DFT results

Formula; Method; Remark; ΔEf [eV atom⁻¹]
amorphous 60SiO2·40SrO; r2SCAN; a learned potential made the glass; -3.097
amorphous 42.6La2O3·52.9SiO2·4.4Y2O3; r2SCAN; a learned potential made the glass; -3.468
amorphous Si81Sc11Y8 oxide; r2SCAN; a learned potential made the glass; -3.041
amorphous Ge37Si6Sb6Te14.3Se36.7; r2SCAN+D3; a learned potential made the glass; -0.100
amorphous Si0.85Y0.15O1.261N0.443; r2SCAN; a learned potential made the glass; -2.464
amorphous Si64Al36 oxide; r2SCAN; a learned potential made the glass; -2.946
amorphous Y43Si37Al13Ti7 oxide; r2SCAN; a learned potential made the glass; -3.359
amorphous Si0.92Ti0.08O1.15N0.567; r2SCAN; a learned potential made the glass; -2.216